Computed values

According to r²SCAN + T-matrix and Boltzmann transport, substitutional sulfur on the carbon site (S_C) in 4H-SiC (4H polytype, hexagonal (h) C site, neutral, 1e20 defects/cm³, averaged over directions) (remark: this method missed its lab check) has a relative lowering of the 300 K lattice thermal conductivity of 43 % and an excess thermal resistivity at 300 K of 1.7 m K/kW.
According to r²SCAN + T-matrix and Boltzmann transport, substitutional bromine (Br_C) in cubic diamond (C) (charge +1, no free-carrier scattering, 1e20 defects/cm³) (remark: this method missed its lab check on dopants that give free carriers) has a relative lowering of the 300 K lattice thermal conductivity of 82 % and an excess thermal resistivity at 300 K of 2.0 m K/kW.